Computed values

Calculations on the (101̄0) face of Hf₂InN (space group P6₃/mmc, no. 194) with r2SCAN yield a surface energy of 1.5 J/m².
With r2SCAN, we obtain for the (100) face of La₄Si₄O₁₃ (space group P1̄, no. 2) a surface energy of 0.8 J/m².
Calculations on the (112̄3) face of Sr₃GeN₃ (space group R3̄, no. 148) with r2SCAN yield a surface energy of 0.9 J/m².
With r2SCAN, we obtain for the (001) surface of Zr12Au4C9Bi6 (space group C2/m) a surface energy of 0.2 J/m².
With r²SCAN+rVV10, we obtain for the (101̄1) face of (SF₆)(F₂) (space group R3̄, no. 148) (remark: perhaps lowered by a distortion) a surface energy of 0.1 J/m².
Calculations on the (0001) face of magnesium hydride (space group P3̄m1, no. 164) with r²SCAN+rVV10 yield a surface energy of 0.1 J/m².
With r²SCAN+U+rVV10, we obtain for the (001) face of CuPd(HCO₃)(NO₃)₃ (space group P1̄, no. 2) (alt. termination) a surface energy of 0.3 J/m².
Calculations on the (001) surface of AcNiGa (space group P4/nmm) (no spin) with r2SCAN yield a surface energy of 0.4 J/m².
Calculations on the (201̄) face of Li₁₀SrLa₄Al₄SiO₂₀ (space group Cm, no. 8) with r2SCAN (remark: may be polar) yield a surface energy of 1.2 J/m².
With r2SCAN, we obtain for the (001) surface of Ta2O5 (space group I41/amd) a surface energy of 0.9 J/m².
Calculations on the (010) surface of Cs2PdTe2 (space group Pmmn) with r²SCAN+rVV10 yield a surface energy of 0.4 J/m².
Calculations on the (010) face of Sc₈Se₃S₄ (space group C2/m, no. 12) with r2SCAN yield a surface energy of 0.6 J/m².
Calculations on the (110) face of W₃Co₂SiC (space group Fd3̄m, no. 227) with r2SCAN yield a surface energy of 3.1 J/m².
With r2SCAN, we obtain for the (110) surface of Co3BeAl2 (space group P4/mmm) (no spin) a surface energy of 2.7 J/m².
With r2SCAN, we obtain for the (100) face of Ag₂₄TaO₄(PO₄)₇ (space group I23, no. 197) a surface energy of 0.5 J/m².
With r2SCAN, we obtain for the (202̄1) face of Nb₅WOs₂ (space group P3₁21, no. 152) a surface energy of 3.1 J/m².
Calculations on the (21̄1̄1) face of Ag₂Zn₃SiO₆ (space group P31m, no. 157) with r2SCAN (remark: may be polar) yield a surface energy of 0.8 J/m².
With r2SCAN, we obtain for the (0001) face of Li₇O₃F (space group P3̄m1, no. 164) a surface energy of 0.3 J/m².
With r²SCAN+rVV10, we obtain for the (321) face of Ga₁₇As₁₅ (space group I4̄3m, no. 217) a surface energy of 1.0 J/m².
With r2SCAN, we obtain for the (011̄2) face of TiTa₆Fe₆ (space group R3̄m, no. 166) a surface energy of 2.9 J/m².
With r²SCAN+rVV10, we obtain for the (001) face of Na₂LuBiTe₄ (space group P2/m, no. 10) a surface energy of 0.5 J/m².
With r²SCAN+rVV10, we obtain for the (100) face of Na₅WSbSe₈ (space group I4̄m2, no. 119) a surface energy of 0.4 J/m².
With r2SCAN, we obtain for the (101) face of ScHf₅Pd₁₆Si₇ (space group I4mm, no. 107) a surface energy of 1.8 J/m².
Calculations on the (001) face of C54 titanium disilicide (space group Fddd, no. 70) with r2SCAN yield a surface energy of 2.0 J/m².
Calculations on the (211) surface of Mn2Sb2O7 (space group Fd-3m) with r²SCAN+U yield a surface energy of 1.0 J/m².
Calculations on the (111) face of Ag₄PbMg₁₃In₂Te₂₀ (space group I4̄, no. 82) with r2SCAN (remark: may be polar) yield a surface energy of 0.4 J/m².
With PBEsol, we obtain for the (100) face of Li₃Bi₃Te₂O₁₂ (space group Ia3̄d, no. 230) a surface energy of 1.0 J/m².
Calculations on the (001) surface of HfPd4PtPb2 (space group I4/mmm) with r2SCAN yield a surface energy of 0.2 J/m².
With r²SCAN+U, we obtain for the (0001) face of CdAlO₂ (space group R3̄m, no. 166) a surface energy of 0.3 J/m².
With r2SCAN, we obtain for the (100) face of bcc barium metal a surface energy of 0.3 J/m².
With r2SCAN, we obtain for the (310) face of Sc₂Rh₃Al₉ (space group C2/c, no. 15) a surface energy of 2.0 J/m².
With r2SCAN, we obtain for the (213̄0) face of Ba₃Ca₄H₁₂BrCl (space group P6̄, no. 174) a surface energy of 0.5 J/m².